DFT results

TPSSh run on BiF₆Rh (R3̄) finished: calculated smallest direct gap = 3.179 eV
r²SCAN run on CdHg₂Mg₂S₈Zn₃ (Pm) finished: calculated smallest direct gap = 1.363 eV